DFT results

RPBE//r²SCAN+rVV10 predicts that the reaction O-SiH2I* + H2O → O-SiH2(OH)* + HI (co-reactant's ligand exchange; following O-H* + SiH2I2 → O-SiH2I* + HI; the grafted Si is bonded to one O of the surface) on amorphous SiO₂ with 4.1 OH/nm² (in-plane supercell area 1.45 nm²) (remark: r2SCAN+rVV10 missed its lab check on barriers; one patch of a glass that a learned potential made) has an activation barrier (from the adsorbed state) of 0.70 eV, a transition-state energy (relative to the separated reactants) of 0.47 eV and a reverse barrier (from the adsorbed products) of 0.81 eV.
r²SCAN+rVV10 gives the reaction Si-H* + MoOF4 → Si-(MoOF4·H)* on H-capped silicon (100)-(2×1) surface, one H on each atom of the dimers (in-plane cell area 1.18 nm²) (remark: this method missed its lab check on barriers; an electron probably moves on adsorption) an activation barrier (from the adsorbed state) of 1.13 eV.